[r2SCAN+rVV10] WO3 glass, reaction W-O + H2 → W-H + H-O of one molecule with one W-O bond, at one 2.02 Å bond picked as typical, with the attacked W bonded to 5 O, and the leaving O to 2 W at an angle of 170° to the bond, in the product (remark: a learned potential made the glass; other bonds change too; its cells are open ones, with large voids; reducing the cations instead may be far more favourable; the attacked bond doesn't fully break): Bader charge of the attacked W = 2.82 e, Bader charge of the leaving O = -1.18 e, Bader charge of the molecule's attacking H = -0.32 e, Bader charge of the transferred H = 0.66 e